First-principles data

α-cristobalite SiO2(101) with 4.9 single silanols per nm², band of the Si-O stretch of OH bonded to Si (mixed with the bend of OH bonded to Si; motion of the slab's own bonds; the lower in wavenumber of 2 such; one mode per cell) at the reacting site after the step O-SiMe3* + SiH2Cl2 → O-SiH2Cl* + SiMe3Cl (earlier: SiMe3(NMe2) binds at O-H and loses NMe2 as HNMe2), 1.6 nm² cell | DFT (PBEsol) (remark: not checked against measurements; the product may have lower forms; rough, from few k-points) | IR intensity per cell summed over both in-plane directions 230 km/mol